Calculations on a surface Cu atom (bonded to 2 H and O, and to B of the adsorbate; 0.5 Å below the adsorbate-free surface's top heavy atom) beside reacted B2H6 (rearranged) on bare Cu₂O(111) surface (at a coverage of 0.81/nm²) with r2SCAN on r2SCAN+rVV10 geometries (remark: another termination may be more stable; the surface is metastable, as it has a lower form; includes a rearrangement of the slab; other products may be lower) yield a net Bader charge of the copper atom in the ground state of 0.50 e and a Bader charge of Cu with the core hole (hole charge included) of 1.08 e.